crystal & space group & system & theory & result \\
\hline
hexagonal Ru & P6$_3$/mmc, No. 194 & shear plane (0001), shear direction [1$\bar{1}$00], remaining stresses zero & DFT (PBEsol) & shear stress based on instantaneous area at a shear strain γ of 17.5% 10.1 GPa \\
indium phosphide (InP) & F$\bar{4}$3m, No. 216 & ordered alloy with gallium at a site fraction x = 1/8 on the indium sublattice, In$_7$GaP$_8$ (F$\bar{4}$3m), uncharged cell, pure shear stress on (111) along [11$\bar{2}$], other stresses zero & DFT (PBEsol) & shear stress based on instantaneous area at a shear strain γ of 1.4% 0.37 GPa; shear stress based on instantaneous area at a shear strain γ of 3.5% 0.88 GPa; shear stress based on instantaneous area at a shear strain γ of 7% 1.65 GPa; shear stress based on instantaneous area at a shear strain γ of 10.5% 2.32 GPa; shear stress based on instantaneous area at a shear strain γ of 14% 2.86 GPa; shear stress based on instantaneous area at a shear strain γ of 17.5% 3.31 GPa \\
ZrO2 & P42/nmc & tetragonal structure, in shear on (010) along [100], other stresses relaxed & RPBE & shear stress based on instantaneous area at a shear strain γ of 1.4% 1.95 GPa; shear stress based on instantaneous area at a shear strain γ of 3.5% 4.83 GPa; shear stress based on instantaneous area at a shear strain γ of 7% 9.40 GPa \\
cubic Nb & Im$\bar{3}$m, No. 229 & shear plane (123), shear direction [11$\bar{1}$], remaining stresses zero & DFT (PBEsol) & shear stress based on instantaneous area at a shear strain γ of 1.4% 0.52 GPa; shear stress based on instantaneous area at a shear strain γ of 3.5% 1.05 GPa; shear stress based on instantaneous area at a shear strain γ of 5.2% 1.58 GPa; shear stress based on instantaneous area at a shear strain γ of 7% 2.29 GPa; shear stress based on instantaneous area at a shear strain γ of 10.5% 3.81 GPa; shear stress based on instantaneous area at a shear strain γ of 14% 5.62 GPa \\
cubic cobalt silicide (CoSi$_2$) & Fm$\bar{3}$m, No. 225 & fluorite, sheared on the (111) plane in the [$\bar{1}$$\bar{1}$2] direction, all other stresses relaxed to zero & RPBE & shear stress based on instantaneous area at a shear strain γ of 1.4% 0.68 GPa; shear stress based on instantaneous area at a shear strain γ of 3.5% 1.64 GPa; shear stress based on instantaneous area at a shear strain γ of 7% 3.03 GPa; shear stress based on instantaneous area at a shear strain γ of 10.5% 4.14 GPa \\
monoclinic hafnium oxide (HfO$_2$) & P2$_1$/c, No. 14 & baddeleyite type, a < b < c, β = 100°, shear plane (101), shear direction [010], all other σ$_{ij}$ = 0 & RPBE & shear stress based on instantaneous area at a shear strain γ of 14% 8.01 GPa \\
GaN & P63mc & ordered alloy with Al on 1 of 2 Ga sites, wurtzite structure, neutral GaAlN2 cell of symmetry P3m1, Al fills whole (0001) planes, in shear on (10-10) along [-12-10], other stresses relaxed & RPBE & shear stress based on instantaneous area at a shear strain γ of 21% 17.7 GPa; shear stress based on instantaneous area at a shear strain γ of 24.5% 18.6 GPa; shear stress based on instantaneous area at a shear strain γ of 26.3% 18.7 GPa; shear stress based on instantaneous area at a shear strain γ of 28% 18.6 GPa; shear stress based on instantaneous area at a shear strain γ of 29.8% 18.3 GPa; shear stress based on instantaneous area at a shear strain γ of 31.5% 17.5 GPa \\
cubic intermetallic NiAl & Pm$\bar{3}$m, No. 221 & shear plane (123), shear direction [$\bar{1}$$\bar{1}$1], remaining stresses zero & DFT (PBEsol) & shear stress based on instantaneous area at a shear strain γ of 1.4% 0.69 GPa; shear stress based on instantaneous area at a shear strain γ of 3.5% 1.58 GPa; shear stress based on instantaneous area at a shear strain γ of 7% 2.83 GPa; shear stress based on instantaneous area at a shear strain γ of 10.5% 3.87 GPa; shear stress based on instantaneous area at a shear strain γ of 14% 4.76 GPa; shear stress based on instantaneous area at a shear strain γ of 17.5% 5.54 GPa \\